Calculated properties

We ran ωB97M-V/SMD//B3LYP-D4 on the GeH(GeH$_3$)$_2$-H + H$_2$O$_2$ reaction (Ge–H oxidation, aqueous, Ge cluster model) (1 further explicit water, etchant at 1 mol/L, one-step oxidation) (remark: this method missed its lab check; probably too high, as this functional overestimates saddles with a long O-O bond) and found that its electronic energy of the transition state relative to the separated reactants (Ge-O forms, H-O forms, Ge-H breaks and O-O breaks) is 131.2 kJ/mol.
When atomic C adsorbed on Sc/Si-terminated ScSi(010) (axes c < a < b) is calculated with rev-vdW-DF2, the total net Bader charge summed over the adsorbate atoms is -2.37 e, the ΔΦ upon adsorption (1 adsorbate per 1.16 nm²) is 0.02 eV and the highest harmonic vibrational frequency of the adsorbate is 714 cm^-1.
We ran ωB97M-V/SMD//B3LYP-D4 on H$_3$O⁺-assisted hydrolysis of Sc(OH)F(H$_2$O)–OSc(OH)$_2$(H$_2$O) (a cluster mimicking Sc$_2$O$_3$) at the Sc–O bond in water (3 additional explicit water molecules, 1 M etchant, hydrolysis) (remark: this method missed its lab check; the metal has fewer neighbors than in many solids, so may react far more easily than its film; the metal may hold too few waters; ωB97M-V's barriers on metals are below measured ones; forms with a further bridge, which can be much lower, were left out) and found that its Gibbs energy of activation at 25 °C taken as the largest increase from the reactants or any preceding minimum is 60.3 kJ/mol and its per-bond log10 TST rate (rate in s⁻¹) for 1 M etchant at T = 25 °C is 2.2.
We ran PBE0-D3(BJ)//ωB97X-D3(BJ) on the gas-phase dissociative electron attachment e⁻ + V(NEtMe)2 → V(NEtMe) + NEtMe⁻ (remark: not checked against measurements) and found that its thermochemical threshold at 0 K is 2.58 eV.
When polar orthorhombic (Pca21) HfO2 with N on 6.25% of the anion sites and compensating vacancies on 3.12% of the O sites (stress-free, Hf32O58N4 cell, uniform polarization reversal with the polar and spacer layers swapping roles) is calculated with HSE06 on r²SCAN+rVV10 geometries (remark: not checked against measurements), the switching barrier E$_b$ is 55.1 meV per formula unit.
We ran ωB97M-V//ωB97X-D3(BJ) on gaseous RuCl3(NH2) (name: amidotrichlororuthenium) and found that its Ru 4d contribution to the orbital from which the electron is removed in vertical ionisation is 58 %, its Cl 3p contribution to the orbital from which the electron is removed in vertical ionisation is 38 % and its √⟨r²⟩ of the orbital emptied upon vertical ionization is 1.7 Å.
When a free-standing 1.18 nm thick (001) film of NbAs [I41md] (8 atomic layers, unlike faces with the top one Nb-terminated, with 8.3 O atoms/nm² adsorbed in an ordered layer on the top face, 300 K, current along the more conductive in-plane <100> axis) is calculated with r²SCAN (remark: not checked against measurements), the ballistic conductance per unit width is 4.64 G₀/nm, the ballistic electrical conductance divided by cross-section area is 0.305 ×10¹⁵ S/m², the ballistic conductance per area normalized to the bulk value is 6.05 and the ratio of electrical conductivity to that of the bulk for a common constant relaxation time is 5.53.
We ran PBEsol on titanium-doped HfO$_2$ in the polar Pca2_1 phase, Ti on 6.25% of cation sites ((001)-oriented film, ε = +1% (biaxial), one Hf$_{30}$Ti$_2$O$_{64}$ special quasirandom structure, monodomain, x1 along the long cell axis, x3 along P referenced to fluorite) (remark: not checked against measurements) and found that its elastic stiffness C$_{11}$ is 274 GPa, its elastic stiffness C$_{22}$ is 367 GPa, its elastic stiffness C$_{33}$ is 359 GPa, its elastic stiffness C$_{23}$ is 106 GPa, its elastic stiffness C$_{13}$ is 69 GPa and its elastic stiffness C$_{12}$ is 87 GPa.
We ran r²SCAN+rVV10 on the reaction N-H* + Hf(NMe2)4 → N-Hf(NMe2)3* + HNMe2 (Hf(NMe2)4 = tetrakis(dimethylamido)hafnium) on a-Si$_3$N$_4$ slab terminated by NH$_2$ (4.3 nm⁻²) and NH (4.3 nm⁻²) (supercell area of 1.16 nm²) (remark: includes a surface proton's move; its edge-sharing tetrahedra may be unusually reactive; one patch of a glass that a learned potential made; the slab has a lower form) and found that its Hf–N bond length of the newly formed bond in the product is 2.28 Å.
We ran r²SCAN on a vacancy of Ga next to interstitial H in β-Ga2O3 [C2/m] (in its lowest form at each charge) (remark: not checked against measurements) and found that its lowest of the three principal elastic dipole components, charge -2, Fermi level pinned to the VBM (positive = lattice dilation) is -14.3 eV, its middle principal elastic dipole moment at charge -2, Fermi level at VBM (sign convention: positive expands the crystal) is 4.2 eV and its most positive principal value of the elastic dipole tensor for charge state -2, Fermi level pinned at the VBM (positive for an expansive defect) is 7.7 eV.
We ran r²SCAN on r²SCAN+rVV10 geometries on 2H-stacked WSe$_2$ (P63/mmc) in which arsenic substitutes for 2.08% of the selenium atoms (impurity density 6.7×10²⁰ cm⁻³) (non-SOC calculation, bulk layered phase, ordered array of charge-neutral dopants, undoped lattice constants from r2SCAN+rVV10) (remark: not checked against measurements; the sampled k-points may miss some valleys) and found that its Fermi energy below the valence band edge for jellium doping of the pure host to the same hole density is 0.293 eV.
We ran r²SCAN+rVV10 on wurtzite AlN with Mg on 16.7% of the cation sites and Zr on 16.7% of the cation sites ((0001) film at -1% biaxial strain, one quasi-random Al32Mg8Zr8N48 cell) (remark: this method missed its lab check) and found that its square of the thickness-mode electromechanical coupling factor k$_t$ is 13.2 %.
When monolayer GaS on a polar monolayer of α-In2Se3-type Ga2S3 (1×1 on 1×1 cells, the polar layer strained to fit, the polar layer's dipole away from GaS, which lies on its sixfold side) is calculated with rev-vdW-DF2 (remark: not checked against measurements), the VBM energy difference ΔE$_{VBM}$ (GaS minus polar layer) is 0.559 eV and the E$_V$ − E$_{vac}$ for GaS (E$_{vac}$ taken beneath the polar layer) is -4.962 eV.
When a gain peak (mostly the antisymmetric stretch of H bonded to B and Ge) in the infrared difference spectrum (after less before, reacting groups only, field normal to the surface, 20 cm-1 line width) of the step B2H6(g) → BH3* + BH3(g) (at the two atoms of one dimer (bare Ge and bare Ge)) on otherwise H-covered Si(001)-2×1, with its top layer of Ge (2.4 nm² cell) is calculated with r²SCAN+rVV10 (remark: the product may have lower forms), the band position (harmonic approximation) is 1333 cm^-1.
We ran PBEsol on the Au$_{\mathrm{Ti}}$ defect in cubic TiC (remark: not checked against measurements) and found that its ΔE$_f$ at a hydrostatic volume change ΔV/V$_0$ = -1.5% is 84 meV, its ΔE$_f$ at a hydrostatic volume change ΔV/V$_0$ = +1.5% is -82 meV, its formation energy relative to the unstrained crystal at -2% biaxial strain in the (001) plane is 194 meV, its formation energy relative to the unstrained crystal at +2% biaxial strain in the (001) plane is -155 meV, its strain-induced shift in formation energy, uniaxial stress along [100], ε = -1% is 38 meV and its strain-induced shift in formation energy, uniaxial stress along [100], ε = +1% is -33 meV.
When one HF molecule in low-k organosilicate glass (SiCOH) with a 2:3 CH3:Si ratio (Si$_{27}$C$_{18}$O$_{45}$H$_{54}$ supercell) (at one supercell's bottleneck, with a closest H–H contact of 2.10 Å and its centre 1.93 Å from the nearest atom of the empty host) is calculated with r²SCAN+rVV10 (remark: the glass is a bond-switching model; the gas only turns or shifts at the saddle), the jump length across the barrier is 0.7 Å, the greatest start-to-end displacement of an atom of the glass matrix in the activated hop is 0.8 Å, the single-hop migration barrier from the shallower site (coarser settings) is 0.03 eV and the hopping barrier for that one jump from its deeper minimum, using coarser settings is 0.11 eV.
When Ru–ring bond cleavage in adsorbed Ru(cyclo[CH$_2$CHCHCHCHCH]) on Ru(10-15), giving Ru* and cyclo[CH$_2$CHCHCHCHCH]* is calculated with r²SCAN+rVV10//rev-vdW-DF2 (remark: this method puts whole depositions too far uphill), the reaction energy with each species adsorbed separately is 0.03 eV.
We ran r²SCAN + a Boltzmann size-effect model on CaZn$_2$Al$_2$ [I4/mmm] ((001) single crystal, in-plane transport perpendicular to [100], fully diffuse surface scattering (p = 0)) (remark: not checked against measurements; its bulk resistivity comes from a calculation that missed its lab check) and found that its ρ(295 K) of a square wire, w = h = 5 nm is 28.7 uOhm cm, its ρ(295 K) of a square wire, w = h = 10 nm is 18.2 uOhm cm and its ρ(295 K) of a square wire, w = h = 20 nm is 12.8 uOhm cm.
We ran LAK on r²SCAN geometries on an O atom (bonded to 3 Ga; 2.60 Å from the defect) at interstitial H (charge -1; as H on metal; nearest metals Zn at 1.7 Å, Zn at 1.8 Å, Ga at 2.5 Å, Zn at 3.1 Å and Ga at 3.3 Å) in a-Ga-Zn-O (cation ratio Ga:Zn = 1:1) (remark: such values missed their lab check; a learned potential made the glass; usually not the lowest form at this charge) and found that its C_Q (e²qQ/h) of ¹⁷O is 5.74 MHz.
We ran r²SCAN with HSE06 band edges on the As$_{\mathrm{S}}$ defect in zinc-blende CdS [F-43m] (under the most favourable growth conditions for the dopant, Δμ_As = -0.1 eV and Δμ_S = -1.38 eV relative to the elemental phases) (remark: not checked against measurements) and found that its defect formation energy at the valence band maximum (q = +3) is 0.26 eV, its defect formation energy at the valence band maximum (q = +2) is 0.56 eV, its defect formation energy at the valence band maximum (q = +1) is 0.87 eV and its defect formation energy at the valence band maximum (q = -1) is 2.36 eV.
We ran LAK on r²SCAN geometries on an O atom (neighbours Ga at 1.98 Å (which has 5 O), In at 2.10 Å (5 O), Ga at 2.13 Å (4 O), In at 2.15 Å (6 O); 2.5 Å from the defect) at an O vacancy holding two H (charge +1; as H2; the missing O was bonded to 1 In and 2 Ga; nearest metals Ga at 2.1 Å, In at 2.5 Å, Ga at 2.6 Å, Ga at 2.9 Å and Ga at 3.4 Å) in amorphous In-Ga-Zn oxide (In:Ga:Zn = 1:4:1) (remark: not checked against measurements; a learned potential made the glass; this form is never the stable one in HSE06) and found that its Fermi contact coupling A$_{iso}$ of ¹⁷O is -30.8 MHz, its ¹⁷O hyperfine principal value (smallest in magnitude) is -24.5 MHz, its principal value of A(¹⁷O) with the second-largest magnitude is -24.6 MHz and its ¹⁷O hyperfine principal value (largest in magnitude) is -43.2 MHz.
We ran HSE06 on r²SCAN geometries on an In atom (bonded to 5 O; 3.84 Å from the defect) at an O vacancy holding one H (charge +1; as H on metal; the missing O was bonded to 1 Ga and 3 Zn; nearest metals Ga at 1.7 Å, Zn at 2.1 Å, Zn at 2.4 Å, Zn at 2.8 Å and Zn at 3.3 Å) in amorphous In-Ga-Zn oxide (In:Ga:Zn = 1:3:6) (remark: such values missed their lab check, which had only other elements; a learned potential made the glass; the sign means little, as η is near 1) and found that its QCC C_Q for In-115 is 188 MHz.
When CuS2 [Pnnm] ((100) top surface, current along [001], single crystal with fully diffuse surfaces) is calculated with r²SCAN + a Boltzmann size-effect model (remark: not checked against measurements; its bulk resistivity comes from a calculation that missed its lab check), the thin-film resistivity at 295 K and 5 nm thickness is 41.1 uOhm cm, the thin-film resistivity at 295 K and 10 nm thickness is 32.5 uOhm cm and the thin-film resistivity at 295 K and 20 nm thickness is 28.1 uOhm cm.
When titanium-doped ZrO$_2$ in the polar Pca2_1 phase, Ti on 6.25% of cation sites ((001) layer, -2% biaxial strain, one quasi-random Zr$_{30}$Ti$_2$O$_{64}$ structure, lowest polarization-inversion path found with no constraint on the path, 32 formula units) is calculated with r²SCAN (remark: not checked against measurements; the path passes a structure below both polar states), the switching barrier E$_b$ is 27.9 meV per formula unit.
When gaseous WO(OMe) (name: methoxooxotungsten) is calculated with ωB97M-V//ωB97X-D3(BJ) (remark: a ground state's spin is unsure), the weight of W-centered 6s orbitals in the relaxed anion's excess-electron orbital is 68 %, the weight of W-centered 5d orbitals in the relaxed anion's excess-electron orbital is 24 % and the r$_{rms}$ of the extra electron's orbital in the relaxed anion is 2.0 Å.
We ran harmonic transition-state theory on r²SCAN+rVV10//rev-vdW-DF2 on the surface reaction CH$_2$CHCH* + O* ⟶ CH$_2$CHC* + OH* on the Rh(111) slab (remark: the same calculation in rev-vdW-DF2 missed its lab check on barriers; the slab's lower magnetic state isn't used) and found that its common logarithm of the rate constant of the forward reaction in s⁻¹ per site, at 200 °C and unit coverages is 0.4, its common logarithm of the rate constant of the forward reaction in s⁻¹ per site, at 300 °C and unit coverages is 2.6, its common logarithm of the rate constant of the forward reaction in s⁻¹ per site, at 400 °C and unit coverages is 4.2 and its log10 of the reverse rate constant in s⁻¹ at 300 °C, per site at unit coverages is 2.4.
When the Sc$_{\mathrm{Ga}}$ defect in InGaZnO$_4$ [P2/m] (ordered rows of gallium and zinc, defect charge 0) is calculated with r²SCAN (remark: such values missed their lab check, which had only other elements), the Ga 2p XPS binding energy shift from the pristine host (initial-state approximation, one atom 3.1 Å away from the defect center) is 0.00 eV, the initial-state contribution to the Zn 2p XPS binding-energy shift from the pristine crystal, averaged over 2 atoms 3.2 Å from the defect centre is 0.03 eV, the initial-state contribution to the Zn 2p XPS binding-energy shift from the pristine crystal, averaged over 3 atoms 3.3 Å from the defect centre is 0.01 eV, the initial-state contribution to the Ga 2p XPS binding-energy shift from the pristine crystal, averaged over 2 atoms 3.3 Å from the defect centre is -0.06 eV, the Zn 2p XPS binding energy shift from the pristine host (initial-state approximation, one atom 3.4 Å away from the defect center) is 0.02 eV and the In 3d XPS binding energy shift from the pristine host (initial-state approximation, one atom 3.7 Å away from the defect center) is 0.00 eV.
When the reaction SiFBrI(g) + e⁻ → SiBrI⁺(g) + F(g) + 2e⁻ is calculated with ωB97M-V//ωB97X-D3(BJ) (remark: not checked against measurements), the thermochemical threshold at 0 K is 13.55 eV.
When the reaction Ti(N(CH3)2)2Cl* + AlH(CH3)2Cl* → TiH(N(CH3)2)2Cl* + Al(CH3)2Cl* on Al-terminated γ-TiAl(110) is calculated with harmonic transition-state theory on r²SCAN+rVV10//rev-vdW-DF2 (remark: the same calculation in rev-vdW-DF2 missed its lab check on barriers; the barrier may be far too high, as the path may not begin at the reactant's lowest pose; the slab's lower magnetic state isn't used), the log10 of the reverse rate constant in s⁻¹ at 300 °C, per site at unit coverages is -0.2.
When Gd,Ge-codoped m-ZrO$_2$ (P21/c), 6.25% Gd and 3.12% Ge per cation site, compensating V_O on 1.56% of O sites (no applied stress, one SQS realization with cell contents Zr$_{29}$Gd$_2$GeO$_{63}$) is calculated with LDA (remark: not checked against measurements), the tr(ε$_∞$)/3 is 5.18.
We ran BEEF-vdW on rescaled rev-vdW-DF2 geometries on As in place of one Ti atom in the top plane of the Si/Ti-terminated C54-TiSi2(131) surface (cell edges a₀ < b₀ < c₀) (remark: the same calculation in rev-vdW-DF2 missed its lab check on pure metals; metastable, as the impurity lies lower away from the site) and found that its E$_{form}$(As_Ti) with respect to AsH$_3$(g) − 3/2 H$_2$(g) and solid Ti is 0.54 eV and its segregation energy E$_{seg}$ with respect to the same type of site at a depth of 4.6 Å (negative if this site is favoured) is -2.86 eV.
We ran transition-state theory on optB88-vdW//r²SCAN+rVV10 on the reaction [C4H9S]* + Hf(NMe2)4 → NMe2* + [C4H9S]Hf(NMe2)3 (Hf(NMe2)4 = tetrakis(dimethylamido)hafnium) at a full inhibitor layer of butanethiol (bound by BuSH → C4H9S* + ½ H2; 5.6 per nm²), less one molecule per cell, on bare (100) face of TiN (A = 1.78 nm², P = 10 Pa) (remark: not checked against measurements; from a constrained structure, not a true saddle; the reference layer relaxed to a lower form; with estimated vibrations) and found that its log10 of the reactive uptake coefficient at 250 °C is -37.1.